Computed values

With HISS, we obtain for an O vacancy with 2 Al in place of 2 Hf beside it near the interface of amorphous HfO2 on amorphous In3GaZn2O8 (0.1 Å into the amorphous HfO2 from interface 1) (remark: one site in one model; a lower structure may be missing; a nearby site is lower; a lower state of another sort isn't counted; includes a wider rearrangement of the stack; a hybrid's energy for a metal is a doubtful reference; not checked against measurements) a passivation reaction energy (negative if exothermic) exchanging atoms with fcc Al and hcp Hf (Fermi level at mid-gap of amorphous In3GaZn2O8) of 7.24 eV.
Calculations on an O vacancy with 2 Al in place of 2 Hf beside it near the interface of amorphous HfO2 on amorphous InGaZn4O7 (0.2 Å into the amorphous HfO2 from interface 1) with r2SCAN (remark: one site in one model; the defect moves or rebonds away from this site; a lower structure may be missing; includes a wider rearrangement of the stack; not checked against measurements) yield a passivation reaction energy (negative if exothermic) exchanging atoms with fcc Al and hcp Hf (Fermi level at mid-gap of amorphous InGaZn4O7) of 7.88 eV.